compound; space group; theory; heat of formation [eV/atom]
Sr2NiIrO6; P1; r²SCAN+U; -2.01
YZn2Ga2; I4/mmm; r2SCAN; -0.47
monoclinic Sc₄Zn₂In₅; P2/m, #10; r2SCAN; -0.45
CsBaB3O6; P321; r2SCAN; -2.73
monoclinic Cs₂Th₂SnTe₆; C2/m, #12; r²SCAN+rVV10; -1.25
orthorhombic Y₆MgPd₂; Immm, #71; r2SCAN; -0.44
monoclinic C₁₁H₁₄O₄; P2₁, #4; r²SCAN+rVV10; -0.32
KIn(SeO3)2; Pnma; r2SCAN; -1.38
MgHgSn2As4; I-4; r²SCAN+rVV10; -0.22
monoclinic Cs₂CuPuBr₆; C2/m, #12; r²SCAN+rVV10; -1.69
CaLaGaAl; F-43m; r2SCAN; -0.42
Cs6AlAs3; P21/m; r²SCAN+rVV10; -0.64
orthorhombic NbRhTe₄; Pmn2₁, #31; r²SCAN+rVV10; -0.52
orthorhombic Ti₆VIr₅; Immm, #71; r2SCAN; -0.87
orthorhombic SnAtBr; Pnma, #62; r²SCAN+rVV10; -0.60
monoclinic V₃OF₁₁; Pc, #7; r²SCAN+U+rVV10; -2.88
hexagonal Sr₂Zn₆Ge₃; P6̄2m, #189; r2SCAN; -0.38
G-phase Ta6Fe16Si7; Fm-3m; r2SCAN; -0.31
Ca3PI3; I4132; r²SCAN+rVV10; -1.76
orthorhombic Sr₂DyCu₂GaO₇; Ima2, #46; r2SCAN; -2.38
monoclinic YSF; C2/m, #12; r2SCAN; -3.28
monoclinic Ag₈ZnAl₂; C2/m, #12; r2SCAN; -0.03
trigonal NaLiPtF₆; P3̄1c, #163; r2SCAN; -2.28
hexagonal CaPd₂Al₃; P6/mmm, #191; r2SCAN; -0.76
tetragonal Ca₂Rh₃IrSb₄; P4̄m2, #115; r2SCAN; -0.68
tetragonal MgFe₃Cr₈O₁₆; P4̄m2, #115; r²SCAN+U; -2.28
BaAg3Sn; Imma; r2SCAN; -0.25
monoclinic C₁₃H₁₀FNO₄S; Pc, #7; r²SCAN+rVV10; -0.22
Ca3HgBr8; R-3m; r²SCAN+rVV10; -1.84
rhombohedral Sc₄Ni₂Cu; R3̄m, #166; r2SCAN; -0.29
Li2NiNpO6; P1; r²SCAN+U; -2.14
monoclinic Ag₂Fe₂Cl₇; P2₁, #4; r²SCAN+U+rVV10; -0.88